UPaK₂S₆ [P4/mmm] / r²SCAN+rVV10 shifted to the HSE06 gap / refractive index extrapolated to infinite wavelength 2.69 / optical dielectric constant 7.24 / n at 589 nm 3.22 / long-wavelength Δn 0.001 / optical anisotropy Δn (589 nm) 0.080 / lowest photon energy with direct absorption coefficient α_dir ≥ 1 μm⁻¹ 1.71 eV
GaPdAgF₆ [P4₂nm] / r²SCAN shifted to the HSE06 gap / refractive index extrapolated to infinite wavelength 1.68 / optical dielectric constant 2.84 / n at 589 nm 1.80 / long-wavelength Δn 0.036 / optical anisotropy Δn (589 nm) 0.052 / lowest photon energy with direct absorption coefficient α_dir ≥ 1 μm⁻¹ 2.65 eV
Fe₇Si₄O₁₆ [P2₁/c] / r²SCAN+U shifted to the HSE06 gap / refractive index extrapolated to infinite wavelength 1.91 / optical dielectric constant 3.63 / n at 589 nm 1.95 / long-wavelength Δn 0.020 / optical anisotropy Δn (589 nm) 0.051 / lowest photon energy with direct absorption coefficient α_dir ≥ 1 μm⁻¹ 2.04 eV
Cs₄HF₃ [Pm3̄m] / r²SCAN+rVV10 shifted to the HSE06 gap / refractive index extrapolated to infinite wavelength 1.60 / optical dielectric constant 2.57 / n at 589 nm 1.63 / Abbe coefficient 34 / lowest photon energy with direct absorption coefficient α_dir ≥ 1 μm⁻¹ 3.94 eV / calculated offset of the absorption onset above the band gap 0.10 eV
HoKP₄O₁₂ [C2/c] / r²SCAN shifted to the HSE06 gap / refractive index extrapolated to infinite wavelength 1.61 / optical dielectric constant 2.59 / n at 589 nm 1.62 / long-wavelength Δn 0.027 / optical anisotropy Δn (589 nm) 0.028 / Abbe coefficient 81
OsRbBr₆ [R3̄m] / r²SCAN+rVV10 shifted to the HSE06 gap / refractive index extrapolated to infinite wavelength 2.48 / optical dielectric constant 6.16 / n at 589 nm 2.52 / long-wavelength Δn 0.072 / optical anisotropy Δn (589 nm) 0.304 / lowest photon energy with direct absorption coefficient α_dir ≥ 1 μm⁻¹ 1.55 eV
PaLi₃I₂Cl₆ [C2/m] / r²SCAN shifted to the HSE06 gap + spin-orbit coupling / refractive index extrapolated to infinite wavelength 1.93 / optical dielectric constant 3.73 / n at 589 nm 2.10 / long-wavelength Δn 0.031 / optical anisotropy Δn (589 nm) 0.118 / lowest photon energy with direct absorption coefficient α_dir ≥ 1 μm⁻¹ 1.87 eV
C₁₄H₁₈CuIN₄S₂ [C2/c] / r²SCAN+rVV10 shifted to the HSE06 gap / refractive index extrapolated to infinite wavelength 1.86 / optical dielectric constant 3.46 / n at 589 nm 1.93 / long-wavelength Δn 0.124 / optical anisotropy Δn (589 nm) 0.140 / Abbe coefficient 15
Pb₅As₃O₁₂Cl [P6₃/m] / r²SCAN shifted to the HSE06 gap + spin-orbit coupling / refractive index extrapolated to infinite wavelength 2.11 / optical dielectric constant 4.43 / n at 589 nm 2.18 / long-wavelength Δn 0.017 / optical anisotropy Δn (589 nm) 0.020 / Abbe coefficient 22 [observed: refractive index 2.12 (mimetite, at 589 nm, anisotropic crystal), size of the birefringence 0.015 (mimetite, single crystal, at 589 nm)]
2H-GaAgO₂ / r²SCAN shifted to the HSE06 gap / refractive index extrapolated to infinite wavelength 2.23 / optical dielectric constant 4.96 / n at 589 nm 2.31 / long-wavelength Δn 0.091 / optical anisotropy Δn (589 nm) 0.117 / lowest photon energy with direct absorption coefficient α_dir ≥ 1 μm⁻¹ 4.08 eV
Sr₂IBrF₂ [P4mm] / r²SCAN+rVV10 shifted to the HSE06 gap / refractive index extrapolated to infinite wavelength 1.83 / optical dielectric constant 3.33 / n at 589 nm 1.86 / long-wavelength Δn 0.036 / optical anisotropy Δn (589 nm) 0.039 / Abbe coefficient 36
C4H10N4O2 [P21/c] / r²SCAN+rVV10 shifted to the HSE06 gap / refractive index extrapolated to infinite wavelength 1.68 / optical dielectric constant 2.83 / n at 589 nm 1.70 / long-wavelength Δn 0.073 / optical anisotropy Δn (589 nm) 0.082 / Abbe coefficient 42
cristobalite-He II (HeSiO₂) / r²SCAN shifted to the HSE06 gap / refractive index extrapolated to infinite wavelength 1.43 / optical dielectric constant 2.05 / n at 589 nm 1.44 / long-wavelength Δn 0.001 / optical anisotropy Δn (589 nm) 0.001 / Abbe coefficient 96
TiMgYS₄ [Imma] / r²SCAN shifted to the HSE06 gap / refractive index extrapolated to infinite wavelength 2.37 / optical dielectric constant 5.63 / n at 589 nm 2.95 / long-wavelength Δn 0.132 / optical anisotropy Δn (589 nm) 0.664 / lowest photon energy with direct absorption coefficient α_dir ≥ 1 μm⁻¹ 2.13 eV
Mn₂SrCs₃Cl₉ [P3̄m1] / r²SCAN+U+rVV10 shifted to the HSE06 gap / refractive index extrapolated to infinite wavelength 1.72 / optical dielectric constant 2.95 / n at 589 nm 1.74 / long-wavelength Δn 0.000 / optical anisotropy Δn (589 nm) 0.000 / Abbe coefficient 44
Mg2O(SO4) [C2/m] / r²SCAN shifted to the HSE06 gap / refractive index extrapolated to infinite wavelength 1.55 / optical dielectric constant 2.40 / n at 589 nm 1.56 / long-wavelength Δn 0.008 / optical anisotropy Δn (589 nm) 0.009 / Abbe coefficient 77